DFT results

compound & symmetry & case & functional & remark & result \\
\hline
Zn3PI3 & Pm & -1.2% uniaxial strain along [100] & r2SCAN meta-GGA & - & distance from Zn to its farthest first-shell neighbor 2.313 Å; average Poisson strain 0.202 % \\
BaCaAu2Ag2 & P-3m1 & at 2 GPa & DFT-LDA & - & atomic volume 22.9 A^3/atom \\
MoNi2Ga & P4/mmm & - & MACE-MPA-0 (machine-learned potential) & - & atomic volume 12.7 A^3/atom \\
Re2MoS4SeTe & Cm & - & r2SCAN+D3(BJ) & - & atomic volume 19.5 A^3/atom \\
InCuSiS4 & I-4 & under biaxial strain of +1% in the (001) plane, other dimensions fixed & r2SCAN+D4 & without LO-TO splitting & highest Γ-point phonon frequency 520 cm⁻¹ \\
γ-titanium monoaluminide & P4/mmm & - & DFT-LDA & - & near-Fermi-level density of states (DOS, window half-width ≈ 0.2 eV) 0.895 states/eV per atom; mean Fermi velocity ⟨vF⟩ 3.712 10⁵ m/s \\
CdPd7 & Fm-3m & - & GFN1-xTB (tight binding) & - & atomic volume 15.9 A^3/atom \\
VTiHfN3 & P3m1 & (0001) plane strained biaxially by -0.8% & HSE06 hybrid DFT & - & near-Fermi-level density of states (DOS, window half-width ≈ 0.2 eV) 0.379 states/eV per atom; ΔE vs. the undeformed cell 1.714 meV atom⁻¹; direction-averaged in-plane stress σip (positive for tension) -2.666 GPa \\